First-principles data

tetragonal Fe8Co (space group I4/mmm) by r²SCAN → calculated bandgap 0.0 eV
CuAl5S8 thiospinel by HSE → calculated bandgap 2.5 eV
α-cristobalite SiO2 (space group P41212) by HSE → calculated bandgap 7.5 eV; vs observed: SiO2 (phase not stated): band gap 9.0 eV (indirect)
rhombohedral Cu3MgFe2O8 (space group R-3m) by HSE → calculated bandgap 0.0 eV
hexagonal LiTaO2 (space group P63/mmc) by HSE → calculated bandgap 2.7 eV
SrBi2O6 (space group P-31m) by HSE → calculated bandgap 2.8 eV; vs observed: optical gap 2.0 eV (diffuse reflectance)
O3-type NaCrS2 by HSE → calculated bandgap 2.4 eV
monoclinic Li5SbO5 (space group C2/m) by HSE → calculated bandgap 5.0 eV
monoclinic PtP2 (space group C2/c) by HSE → calculated bandgap 0.7 eV
BaSnS3 (space group Pnma) by HSE → calculated bandgap 1.8 eV
2H-MoS2 by r2SCAN+rVV10 → calculated bandgap 1.0 eV
CuHgSe2 (space group I-42d) by r²SCAN → calculated bandgap 0.0 eV
monoclinic K2Ca3I8 (space group C2/m), start: HSE06 by GW (G0W0 from HSE06) → calculated bandgap 6.7 eV
YMoB4 (space group P6/mmm), no spin by r²SCAN → calculated bandgap 0.0 eV; vs observed: YMoB4 (Pbam): band gap 0.28 eV (resistivity vs temperature)
tetragonal KO3 (space group I4/mcm) by HSE → calculated bandgap 3.4 eV
Rb3BS3 (space group P21/c) by HSE → calculated bandgap 3.7 eV